{"compound": "Eu2BiSb2", "space_group": "Immm", "method": "hybrid DFT (HSE06)", "theoretical band-gap energy [eV]": 0.00}
{"compound": "SrAl2Te4", "space_group": "P4/nbm", "system": "(100) surface, 12.3 Å film", "method": "DFT (LDA)", "theoretical band-gap energy [eV]": 1.84}
{"compound": "Y2Zr2N3", "space_group": "C2/m", "system": "(001) face, 11.1 Å thick", "method": "hybrid DFT (HSE06)", "theoretical band-gap energy [eV]": 0.00}
{"compound": "Hf2O", "space_group": "Pnnm", "system": "(010) surface, 8.5 Å film", "method": "TM", "theoretical band-gap energy [eV]": 0.00}
{"compound": "Ba2Pt6GeAs", "space_group": "R-3m", "system": "(10-10) surface, 7.7 Å film", "method": "DFT (r2SCAN)", "theoretical band-gap energy [eV]": 0.00}
{"compound": "CuPtF6", "space_group": "R-3", "method": "DFT (PBEsol)", "theoretical band-gap energy [eV]": 0.00}
{"compound": "Nb5W4Al", "space_group": "P4/mmm", "system": "(101) face, 12.7 Å thick", "method": "BEEF-vdW", "theoretical band-gap energy [eV]": 0.00}
{"compound": "SrIn8", "space_group": "I4/mmm", "system": "(100) face, 14.7 Å thick", "method": "BEEF-vdW", "theoretical band-gap energy [eV]": 0.00}
{"compound": "La2CoPtGe4", "space_group": "Amm2", "system": "(110) face, 4.6 Å thick", "method": "HSE12s", "theoretical band-gap energy [eV]": 0.00}
{"compound": "GaB5N6", "space_group": "P-62m", "method": "DD-PBE0", "theoretical band-gap energy [eV]": 5.22}
{"compound": "LiO2", "space_group": "Pbca", "system": "(001) face, 3.7 Å thick", "method": "vdW-DF-cx", "theoretical band-gap energy [eV]": 0.73}
{"compound": "BiInO3", "space_group": "R3c", "method": "DFT (LDA)", "theoretical band-gap energy [eV]": 3.02}
{"compound": "HgSe", "space_group": "Pnma", "method": "DFT (LDA)", "remark": "doubtful: the gap is so narrow that the bands may be crossed or inverted", "theoretical band-gap energy [eV]": 0.11, "measured": "HgSe (F-43m): band gap 0.0 eV (zero-gap material)"}
{"compound": "InSbSe2", "space_group": "R-3m", "system": "(10-10) face, 9.6 Å thick", "method": "HSE12s", "theoretical band-gap energy [eV]": 0.41}
{"compound": "WIr3", "space_group": "Pmmn", "system": "(100) surface, 8.7 Å film", "method": "r²SCAN+SOC", "theoretical band-gap energy [eV]": 0.00}
{"compound": "CaTi2O4", "space_group": "Cmcm", "method": "BEEF-vdW", "theoretical band-gap energy [eV]": 0.00}
{"compound": "UTcC2", "space_group": "Pnma", "system": "(001) face, 5.5 Å thick", "method": "MS-PBEl", "theoretical band-gap energy [eV]": 0.00}
{"compound": "FeTeS", "space_group": "P2/m", "method": "PBEsol+DMFT", "theoretical band-gap energy [eV]": 0.00}
{"compound": "Mg2HgZnSe4", "space_group": "I-42m", "method": "hybrid DFT (HSE06)", "theoretical band-gap energy [eV]": 2.16}
{"compound": "Hf6GeAs2", "space_group": "P-62m", "method": "hybrid DFT (HSE06)", "theoretical band-gap energy [eV]": 0.00}
{"compound": "Nb2WMo4", "space_group": "Fmm2", "system": "(100) surface, 7.9 Å film", "method": "hybrid DFT (HSE06)", "theoretical band-gap energy [eV]": 0.00}
{"compound": "Pd2Au6Al", "space_group": "C2/m", "system": "(100) face, 21.1 Å thick", "method": "hybrid DFT (HSE06)", "theoretical band-gap energy [eV]": 0.00}
{"compound": "La8AgCu2", "space_group": "C2/m", "method": "hybrid DFT (HSE06)", "theoretical band-gap energy [eV]": 0.00}
{"compound": "AuCu2Zn", "space_group": "Pmmm", "system": "(110) face, 4.4 Å thick", "method": "DFT (PBEsol)", "theoretical band-gap energy [eV]": 0.00}
{"compound": "Mo2Zn", "system": "(10-10) slab, around 12 Å thick, {211} surface in the parent cubic setting, substitutional W on the outermost Mo sites", "method": "hybrid DFT (HSE06)", "theoretical band-gap energy [eV]": 0.00}
{"compound": "Pb3Ti2SnO9", "space_group": "Cm", "method": "PBE0", "theoretical band-gap energy [eV]": 4.37}
{"compound": "BaTiH4", "space_group": "R-3m", "system": "(11-20) face, 6.9 Å thick", "method": "DFT (PBEsol)", "theoretical band-gap energy [eV]": 0.00}
{"compound": "ScCuSe2", "space_group": "P3m1", "system": "(11-20) surface, 11.7 Å film", "method": "HISS", "theoretical band-gap energy [eV]": 2.38}
{"compound": "Ge4Te3SSe4", "space_group": "P1", "method": "r²SCAN+D3(BJ)", "theoretical band-gap energy [eV]": 0.90}
{"compound": "NbZnGa", "space_group": "P4/nmm", "system": "(100) face, 5.5 Å thick", "method": "optB88-vdW", "theoretical band-gap energy [eV]": 0.00}
{"compound": "Ba3SnCl2", "space_group": "Immm", "method": "DFT (LDA)", "theoretical band-gap energy [eV]": 0.00}
{"compound": "Ir3Ni", "space_group": "P4/mmm", "method": "HISS", "theoretical band-gap energy [eV]": 0.00}